r2SCAN+rVV10//rev-vdW-DF2 gives Ni(CH2CHCH2)2* → Ni(CH2CHCH2)(CH2CHCH)* + H* on Al/Ni-terminated NiAl(110) with 2.1 preadsorbed CH2CHCH2 per nm² (surface cell area 0.94 nm²) (remark: the same calculation in rev-vdW-DF2 missed its lab check on clean surfaces' barriers; any barrier to entering the layer is left out) an energy of the transition state relative to the gas-phase reactant of -0.10 eV.
HSE06 predicts that an Y–Ta defect pair (Y_Zr–Ta_Hf) in ordered Hf0.5Zr0.5O2 (Pc) (atomically ordered alloy, global-minimum geometry for each charge state q) (remark: the supercell may bias an open shell's anisotropy; not checked against measurements) has a change in formation energy at a hydrostatic volume change of -1.5% (charge -1, Fermi level at the valence band top) of 107 meV, a change in formation energy at a hydrostatic volume change of +1.5% (charge -1, Fermi level at the valence band top) of -97 meV, a change in formation energy at -2% biaxial strain in the (001) plane (charge -1, Fermi level at the valence band top) of 144 meV, a change in formation energy at +2% biaxial strain in the (001) plane (charge -1, Fermi level at the valence band top) of -131 meV, a change in formation energy at -1% strain under uniaxial stress along [100] (charge -1, Fermi level at the valence band top) of -14 meV and a change in formation energy at +1% strain under uniaxial stress along [100] (charge -1, Fermi level at the valence band top) of 14 meV.
r2SCAN on HSE06 geometries gives a Si–Si defect pair (Si_Zr–Si_Zr) in monoclinic ZrO2 (charge +1, spin 1/2, about C1 symmetry, nucleus: O with 1 O at 2.13 Å and 3 Zr at 2.16 to 2.21 Å, with the most spin) a quadrupole coupling eQVzz/h of ¹⁷O of -7.83 MHz and a net spin on the atom (in its Voronoi cell) of 0.559 electrons.
r2SCAN gives Os (P63/mmc) (in shear on (0001) along [2-1-10], other stresses relaxed) (remark: past the first instability in r2SCAN) a strain energy (at 10.5% shear strain) of 122.5 meV/atom, a strain energy (at 12.2% shear strain) of 161.2 meV/atom, a strain energy (at 14% shear strain) of 202.2 meV/atom, a strain energy (at 15.6% shear strain) of 239.6 meV/atom, a strain energy (at 17.5% shear strain) of 286.0 meV/atom and a strain energy (at 21% shear strain) of 363.3 meV/atom.
r2SCAN gives the He–vacancy complex in hexagonal Ti (P6_3/mmc) (He adjacent to 3 Ti) (remark: rough, from a coarse k-mesh) a relaxation volume of -0.4 Å³.
G0W0@r2SCAN + r2SCAN relaxation energies predicts that a substitutional Ni impurity at the Al site (Ni_Al) in monoclinic Al7BN8 (Cm) (ordered alloy, Wyckoff position 4b, coordinated by 4 N at an average distance of 1.90 Å) (remark: less sure for a partly filled d or f shell; an unsure finite-size correction; the carriers may be the host's own; a charge may not be stable; the host's gap may be too narrow; not converged with the cell's size; not checked against measurements) has a transition level above valence band (-2/-3) of 5.21 eV.
LDA gives Ruddlesden-Popper Sr4Zr3O10 ((001) film at 0% biaxial strain, space group P21/c, the ideal Ruddlesden-Popper cell's axes a ≤ b) (remark: not checked against measurements; the Ruddlesden-Popper cell can't hold tilts that may lower it) a lattice constant a of 4.065 Å, a lattice constant b of 4.065 Å, a lattice constant c of 28.707 Å, a volume per formula unit of 237.21 Å³, a mean bond angle at the anions that join octahedra of 155.4 degrees and a largest deviation of a cell angle from 90° of 0.4 degrees.
LAK ΔSCF on r2SCAN geometries predicts that an O atom (neighbours Ga at 1.85 Å (which has 4 O), Ga at 1.94 Å (5 O), Ga at 2.05 Å (5 O); 2.5 Å from the defect) at an O vacancy (charge +2; the missing O was bonded to 3 Ga; nearest metals Ga at 2.2 Å, Ga at 2.5 Å, Ga at 2.5 Å, Ga at 3.0 Å and Ga at 3.6 Å) in amorphous Ga2O3 (remark: not checked against measurements; a learned potential made the glass; without the cell's charged background, about 0.2 eV higher per unit of positive charge) has a core-level O 1s binding-energy shift (relative to its element's mean in the defect-free film) of -0.62 eV.